Simulation summary

gaseous SnH3(SH), name: trihydrido(sulfanyl)tin
functional: ωB97M-V without VV10//ωB97X-D3(BJ)
remark: not checked against measurements
orientationally averaged static electronic polarizability: 9.56 Å³

SiH$_{2}$I$_{2}$* → SiH$_{2}$I* + I* on Si-terminated CoSi$_{2}$(111) with 16.1 Si/nm² preadsorbed, 1.12 nm² cell
functional: r2SCAN+rVV10//rev-vdW-DF2
remark: not checked against measurements
reaction energy with each species adsorbed separately: -1.27 eV

Mo_6/θ-TaN(0001):NH (1 ML, on the next N sites), lowest form found, unreacted with the surface
functional: GGA-PBEsol
remark: the same calculation in r2SCAN+rVV10 missed its lab check; a much lower form may have been missed; a larger cell may hold a lower, longer shape; rests on an intact structure that is metastable against reacting with the surface; an idealized termination
E_(N−1) + E$_{1}$ − E$_{N}$ (adsorbed clusters and isolated adatom): 1.84 eV

Si–H oxidation in Si(SiH$_{3}$)F$_{2}$–H (Si cluster model) by CH3CO3H(aq), 3 further explicit waters, etchant at 1 mol/L, multistep oxidation
functional: r2SCAN-D4/SMD//B3LYP-D4
remark: this method missed its lab check; the change with temperature is unreliable
per-bond log10 TST rate (rate in s⁻¹) for 1 M etchant at T = 80 °C: 8.2

a-SiO$_{2}$ (4.1 OH/nm²), reaction Mo(cht)(CO)3 → Mo(cht)(CO)2* + CO (Mo(cht)(CO)3 = tricarbonyl(cycloheptatriene)molybdenum) at a full inhibitor layer of trimethoxy(propyl)silane (bound by Si(nPr)(OMe)3 + H* → SiC5H13O2* + CH4O; 2.8 per nm²), less one molecule per cell,, 1.45 nm² cell, gas at 10 Pa
functional: transition-state theory on optB88-vdW//r2SCAN+rVV10
remark: not checked against measurements; from a constrained structure, not a true saddle; one patch of a glass that a learned potential made; the slab has a lower form; with estimated vibrations
log10(r$_{net}$ / s⁻¹) per site at 150 °C, competing reactions neglected: -5.3
log10(r$_{net}$ / s⁻¹) per site at 250 °C, competing reactions neglected: -4.4
log10(r$_{net}$ / s⁻¹) per site at 350 °C, competing reactions neglected: -3.9

bare Cu(111) surface, reaction HfCl4 → HfCl3* + Cl* at a full inhibitor layer of butyl(dimethylamino)dimethylsilane (bound by SiMe2(nBu)(NMe2) → SiC8H20N* + ½ H2; 1.3 per nm²), 1.48 nm² cell
functional: r2SCAN+rVV10
Hf–Cl distance of the forming or breaking bond in the activated complex: 3.61 angstrom
Hf–Cu distance of the forming or breaking bond in the activated complex: 3.74 angstrom
Cl–Cu distance of the forming or breaking bond in the activated complex: 2.32 angstrom

tetragonal (P42/nmc) phase of Hf$_{0.5}$Zr$_{0.5}$O$_{2}$ doped with Sb on 6.25% of cation sites, with 1.56% of the O sites vacant for charge compensation, stress-free, one quasi-random Hf15Zr15Sb2O63 cell
functional: r2SCAN+rVV10
remark: the tetragonal cell is distorted, and is tetragonal only on average
average QTAIM atomic charge of Sb: 2.01 e
average QTAIM atomic charge of Hf: 2.73 e
average QTAIM atomic charge of Zr: 2.69 e
average QTAIM atomic charge of O: -1.36 e

O replacing N in the TiN(111) / a-HfO$_{2}$ / TiN(111) stack with 5.2 O atoms per nm² in excess, 1.1 Å inside the electrode from interface 1, at a site bonded to 6 Ti, 8.6×10¹³ per cm²
functional: r²SCAN
remark: one site in one model; not checked against measurements
defect formation energy, E$_{F}$ set by the metal electrode, μ from the total energies of the O$_{2}$ and N$_{2}$ molecules: -1.26 eV

Ru(Me-amd)2(CO) adsorbed on Ru(0001), Me-amd: N,N'-dimethylacetamidinate
functional: rev-vdW-DF2
shortest bond from adsorbate Ru to surface Ru: 2.70 angstrom
nearest surface Ru distance from adsorbate N: 2.10 angstrom
nearest surface Ru distance from adsorbate C: 2.21 angstrom
largest Ru-N bond length inside the adsorbate: 2.16 angstrom
largest C-N bond length inside the adsorbate: 1.47 angstrom
carbon–carbon bond length in the adsorbate: 1.51 angstrom

reaction NiCp(NO)* → Ni(cyclo[CCHCHCHCH])(NO)* + H* on Al/Ni-terminated NiAl(110)
functional: RPBE//rev-vdW-DF2
remark: this method puts whole depositions too far uphill
reaction energy with each species adsorbed separately: 0.89 eV

slab model of the antipolar orthorhombic Pbca ZrO$_{2}$ (011) surface (free-standing, 8 cation layers), indexed on a 10.1 × 5.3 × 5.1 Å cell, bare
functional: r2SCAN+rVV10
remark: this method missed its lab check
interlayer relaxation between cation layers 1 and 2 relative to the bulk (numbered from the surface, averaged over both faces): -10.1 %
interlayer relaxation between cation layers 2 and 3 relative to the bulk (numbered from the surface, averaged over both faces): 3.1 %
interlayer relaxation between cation layers 3 and 4 relative to the bulk (numbered from the surface, averaged over both faces): -0.5 %
interlayer relaxation between cation layers 4 and 5 relative to the bulk (numbered from the surface, averaged over both faces): 0.3 %

an interstitial O2 molecule in amorphous In-Ga-Zn oxide (In:Ga:Zn = 1:3:6), at a site beside a void where it rests at charge 0 as a triplet O2 molecule, with O bonded to no metal, and O bonded to Zn at 2.43 Å
functional: r²SCAN
remark: a learned potential made the glass; not checked against measurements, and a related check on crystals missed; one site in one model
effective correlation energy U_eff: 0.11 eV

amorphous Ga-Zn oxide (Ga:Zn = 2:1), Ga atom (neighbours O at 1.78, 1.87 and 1.89 Å; nearest metal Ga at 2.77 Å; 1.82 Å from the defect) with the most spin in its sphere at an O vacancy (charge +1; the missing O was bonded to 2 Ga and 2 Zn; nearest metals Ga at 1.8 Å, Ga at 2.0 Å, Zn at 2.5 Å, Zn at 2.5 Å and Zn at 2.8 Å)
functional: r²SCAN
remark: a learned potential made the glass; this form is never the stable one in HSE06
local s spin magnetization inside the PAW sphere: 0.058 electrons
p-electron spin moment of the atom within its PAW sphere: 0.065 electrons
l = 2 spin population in the atom's PAW augmentation sphere: 0.014 electrons

Si(110)/SiO$_{2}$/HfO$_{2}$ stack, mean line of the regular Si atoms inside the amorphous SiO2 on the channel's lower face in a stack
functional: HSE06 ΔSCF
remark: one small model of the interface; includes this model's interface dipole
Si 2p binding energy relative to the Si valence band maximum, calibrated to one measured line: 102.41 eV

aqueous [Ru(C6H5O7)(OH)(H2O)2]⁻, octahedral, doublet, ligand bound by 1 alcohol O and 2 carboxyl O, protonated at carboxyl O; ligand, in any protonation state: citrate
functional: B3LYP-D4/C-PCM with no outer waters
bond length from Ru to the ligand's alcohol O: 1.967 Å
shortest Ru–O bond distance to the ligand's carboxyl O: 2.047 angstrom
longest bond distance between Ru and a carboxyl O of the ligand: 2.079 angstrom
Ru–O$_{OH}$ distance: 1.962 angstrom
bond length R(Ru–OH₂): 2.149 angstrom

one Al atom filling a single Co vacancy 0.9 Å beneath the Co/Si-terminated (100) facet of CoSi, Al relaxes off the site
functional: rev-vdW-DF2
vertical position of Al above the clean surface's outermost atoms: 0.55 angstrom
off-site displacement of Al: 1.41 angstrom
r(Al–nearest Si): 2.43 angstrom
r(Al–nearest Co): 2.50 angstrom
net Bader charge of Al: 1.48 e
largest host-lattice atomic displacement u$_{max}$: 0.27 angstrom

amorphous Si$_{3}$N$_{4}$ with 4.3×10¹⁴ cm⁻² NH$_{2}$ and 4.3×10¹⁴ cm⁻² NH, reaction N-H* + SiHCl3 → N-SiCl3* + H2, 1.16 nm² cell
functional: optB88-vdW//r2SCAN+rVV10
remark: not checked against measurements; its edge-sharing tetrahedra may be unusually reactive; one patch of a glass that a learned potential made; other bonds change too; the slab has a lower form
energy of the adsorbed products relative to the separated reactants: -1.23 eV
reaction energy between isolated reactants and isolated products: -1.11 eV
byproduct desorption energy, E$_{des}$: 0.12 eV

BN (space group F-43m), F-on-N substitution, charge +2
functional: r²SCAN
isotropic on-site force constant of F: 9.6 eV/Å²

Si dangling bond (back-bonded to one Ge, one O and one Si) with added F near the interface between HfO$_{2}$/SiO$_{2}$ and Si$_{0.75}$Ge$_{0.25}$(001) strained to the Si lattice, 0.6 Å into the Si0.75Ge0.25 from interface 1, the upper (001) face of Si0.75Ge0.25 against SiO2
functional: r²SCAN
remark: one site in one model; the site was built around H, so may be tight; a lower structure may be missing; not checked against measurements
F binding energy at fixed charge state q = 0 (free-atom reference, positive = bound): 6.13 eV
energy gain upon attaching an isolated fluorine atom with the electron chemical potential at the VBM of Si$_{0.75}$Ge$_{0.25}$: 6.13 eV
F binding energy E$_{b}$ (free-atom reference, positive if bound, E$_{F}$ at Si$_{0.75}$Ge$_{0.25}$ midgap): 6.13 eV
energy released on binding a free F atom with the Fermi level at the bottom of the Si$_{0.75}$Ge$_{0.25}$ conduction band: 6.13 eV

the Si adatom on Ca/Si-terminated CrB-type CaSi(001), ideal cut
functional: GGA-PBEsol
remark: the same calculation in r2SCAN missed its lab check on pure metals' adatoms; a lower path may exist; this ideal face wouldn't be stable in equilibrium
migration energy E$_{m}$ for motion across [100]: 1.59 eV

Pb2ZrTiO6 (space group R3m), interstitial Ni
functional: r²SCAN
closest nickel–oxygen distance, charge state +4: 1.86 angstrom
closest nickel–oxygen distance, charge state +3: 1.87 angstrom
closest nickel–oxygen distance, charge state +2: 1.88 angstrom
closest nickel–oxygen distance, charge state +1: 2.02 angstrom
closest nickel–oxygen distance, charge state 0: 1.91 angstrom

α-GaN, Ge-on-Ga substitution, in the growth that favours it most, with chemical potentials relative to the elements of 0 eV for Ge and -0.27 eV for Ga
functional: r2SCAN with HSE06 band edges + a hydrogenic model with r2SCAN's band mass
remark: not checked against measurements
formation energy in the 0 charge state with the Fermi level at the valence band maximum: 1.77 eV

PF$_{3}$/MoSi$_{2}$(10-11) (hexagonal phase, Si termination)
functional: r2SCAN+rVV10//rev-vdW-DF2
remark: the same calculation in rev-vdW-DF2 missed its lab check on binding energies
harmonic ΔG$_{ads}$ at 200 °C, 10 Pa: -0.06 eV
harmonic ΔG$_{ads}$ at 300 °C, 10 Pa: 0.20 eV
harmonic ΔG$_{ads}$ at 400 °C, 10 Pa: 0.45 eV

gas-phase oxidative addition Ir(MeCp) + CH4 → IrH(MeCp)(CH3)
functional: PBE0-D3(BJ)//ωB97X-D3(BJ)
remark: the same calculation in ωB97M-V missed its lab check on activation energies; DFT didn't confirm the whole path; strong spin-orbit coupling is left out
relative enthalpy of the triplet transition state for step 2 of 2 at 298 K (separated reactants = 0): -71.9 kJ/mol

amorphous carbon-doped silicon oxide (SiCOH) with a methyl/Si molar ratio of one third (represented by Si$_{30}$C$_{10}$O$_{55}$H$_{30}$), reaction Si-CH3 + H2 → Si-H + CH4 of one molecule with one Si-CH3 bond, at one 1.84 Å bond picked as typical, with the attacked Si bonded to 3 O and 1 C, and the leaving C to 3 H and 1 Si at angles of 111°, 111° and 111° to the bond, before the molecule comes
functional: r2SCAN+rVV10
remark: the glass is a bond-switching model
net Bader charge of the silicon atom under attack: 3.16 e
partial charge (Bader) on the leaving C: -0.76 e

yttrium and tantalum co-doped HfO$_{2}$, monoclinic P21/c polymorph, 12.5% and 12.5% of cation sites respectively, stress-free, one quasi-random Hf24Y4Ta4O64 cell
functional: GGA-PBEsol
remark: not checked against measurements
relative energy with respect to the ferroelectric Pca2_1 phase: -42.4 meV per formula unit

SiClOC(CH3)(CHC(CH3)(O)) adsorbed on Si-terminated NiSi2(111)
functional: rev-vdW-DF2
adsorbate net charge from Bader charge analysis: -1.19 e
Δφ on adsorption at 1.15 nm² per adsorbate: -0.13 eV
highest harmonic vibrational frequency of the adsorbate: 3067 1/cm

diamond cubic Si, Pt-Al pair ($\mathrm{Pt_{Si}}$–$\mathrm{Al_{Si}}$), charge 0, spin 1/2, about C1 symmetry, nucleus: Si with 4 Si at 2.34 to 2.35 Å, 6.12 Å from the atom with the most spin, mean of 2 alike
functional: HSE
spin density integrated over the atom's Voronoi cell: 0.037 electrons
integrated s spin density inside the atomic PAW sphere: 0.003 electrons
atomic p spin population ρ$_{p}$ (PAW sphere): 0.014 electrons
d contribution to the site's PAW-sphere spin magnetisation: 0.002 electrons

peroxo species hosting self-trapped holes (charge state +2) in amorphous In-Ga-Zn-O (cation composition 3:1:2), on atoms within a few Å of an O site at the top of the valence band, originally bonded to Zn at 1.95 Å, Zn at 2.00 Å, In at 2.08 Å, Zn at 2.39 Å
functional: HSE06 (relaxed in HSE06)
remark: a learned potential made the glass; not checked against measurements, and a related check on crystals missed; one site in one model
effective correlation energy U_eff: -1.24 eV

the third intermediate in the aqueous oxidation of the Ge-Si bond of Ge(OH)3-SiH3 (a cluster model of SiGe) by H2O2, 3 further explicit waters, etchant at 1 mol/L, multistep oxidation; at this point: with the bond broken and nothing in its place
functional: B3LYP-D4/C-PCM
Ge–Si(leaving group) distance: 4.946 angstrom

amorphous InGaZnO4 (cooled at 3 K/ps), O atom (bonded to 2 In, 1 Ga and 1 Zn; 2.66 Å from the defect) at interstitial H (charge -1; as H on metal; nearest metals Ga at 1.6 Å, Zn at 1.8 Å, Zn at 2.5 Å, Ga at 2.6 Å and Zn at 2.7 Å)
functional: HSE06 on r2SCAN geometries
remark: such values missed their lab check; a learned potential made the glass; usually not the lowest form at this charge; the sign means little, as η is near 1
¹⁷O quadrupole coupling C_Q (eQV_zz/h): -1.39 MHz

amorphous In-Ga-Zn-O (In:Ga:Zn = 2:3:1), O atom (bonded to 1 In and 3 Ga; 3.26 Å from the defect) at interstitial H (charge -1; as a hydroxyl; nearest metals Ga at 2.5 Å, Ga at 2.6 Å, Ga at 2.6 Å, In at 2.9 Å and In at 2.9 Å)
functional: r²SCAN
remark: not checked against measurements; a learned potential made the glass; it may ionize in a larger cell; metals trap two of the electrons, and in HSE06 such forms are almost never as stable as charge +1; without the cell's charged background, about 0.2 eV higher per unit of positive charge; with the core hole its sign may differ
initial-state O 1s core-level binding energy shift relative to the O average in the defect-free film: 0.50 eV
O 1s binding energy shift without final-state effects, relative to the same atom in the absence of the defect: 0.03 eV